Computed values

transition-state theory on RPBE//r2SCAN+rVV10 gives the reaction SiH2Cl2(g) → SiHCl2* + H* (dissociative adsorption) at the two atoms of one dimer (bare Si and bare Si) on clean strained Si(001)-(2×1), ε∥ = +1.5% (2.44 nm² surface cell) (remark: r2SCAN+rVV10 missed its lab check on barriers) a log10 of the number of barrier crossings per second per free site from the gas at 1 Torr, 400 °C of -1.6, a log10 of the number of barrier crossings per second per free site from the gas at 1 Torr, 600 °C of -0.9, a log10 of the number of barrier crossings per second per free site from the gas at 1 Torr, 800 °C of -0.4 and a log10 of the number of barrier crossings per second per free site from the gas at 1 Torr, 1000 °C of 0.0.